DFT results

- ordered Si0.5Ge0.5 (010) surface (Imm2), d_slab = 19.4 Å, hydrogen termination: DFT-PBE theoretical minimum direct band gap 0.537 eV
- CdI2-type MgBr2, 2D sheet, 2 layers thick: HSE06@PBE VBM depth below vacuum 8.1 eV
- rutile GeO2 (P42/mnm), (001) surface, 5.8 Å film: DFT (LDA) (remark: doubtful: it includes the strain energy of another functional's geometry) E_surf 1.7 J m-2
- BiAsSb2S2Te4 (Cm): SevenNet-l3i5+D3(BJ) (machine-learned potential) Voigt–Reuss–Hill shear modulus 12.38 GPa, E_VRH 32.22 GPa, maximum zone-centre vibrational frequency of the computational cell 282.9 cm-1, energy relative to the composition-weighted average of BiSbSTe2 and AsSbSTe2 in their C2/m forms 3.704 meV/atom, Voigt-Reuss-Hill Poisson ratio ν_VRH 0.301
- TeSO6 (R-3), neutral S on the Te site, 32 atoms per supercell, pure elements as reference: DFT-PBEsol (remark: doubtful) formation enthalpy 0.4 eV
- Sn2GeSiO8 (Cmm2), neutral O vacancy defect (site 2 of 4), 24 atoms per supercell, pure elements as reference: PBE+D3(BJ) (remark: doubtful: it includes the strain energy of another functional's geometry) formation enthalpy 3.8 eV
- Gd2O2Se (101) surface (I4/mmm), 3.6 Å thick: DFT-PBEsol mean NN distance 2.278 angstrom, z_max − z_min of the slab's atomic positions 2.088 angstrom, shortest interatomic distance 2.135 angstrom
- YSc4N5 (100) surface (C2/m), 18.8 Å thick: DFT-PBE VBM depth below vacuum 3.8 eV
- Pb2Si (010) surface (Imm2), 13.9 Å thick: MS2 (remark: doubtful: the cells may differ in a second way, such as a distortion that only some of them made, so their differences needn't come from the stated change) work function 3.8 eV
- chalcopyrite CuInSe2 (110) surface (I-42d), 4.1 Å thick: DFT-PBEsol mean NN distance 2.425 angstrom, z_max − z_min of the slab's atomic positions 2.712 angstrom, shortest interatomic distance 2.323 angstrom
- ScInN2 (R-3m), (10-10) surface, 3.8 Å film: DFT-PBEsol theoretical electronic band gap 0.4 eV
- TiRuO4 (Cmmm): DFT-PBE N(E) within ~0.2 eV of E_F 0.552 states/eV per atom, spin polarization near the Fermi level -38.59 %, largest local magnetic moment (spin contribution) 0.769 μB
- NaBiTi2O6 (C2/m): DFT-PBE length of lattice vector a 10.91 angstrom, lattice constant b 5.457 angstrom, c-axis lattice parameter 5.697 angstrom
- LiFeP (P4/nmm), (100) surface, 3.7 Å film: DFT-PBEsol (remark: doubtful) N(E) within ~0.2 eV of E_F 0.960 states/eV per atom
- TiVSi4 (010) surface (Amm2), 6.9 Å thick: DFT (LDA) E_surf 2.1 J m-2
- GdErV2O8 (I-4m2): PET-OMat-S (machine-learned potential) transverse wave speed c_T in a polycrystalline solid 2.927 km/s, elastic-constant Debye temperature T_D 407.1 K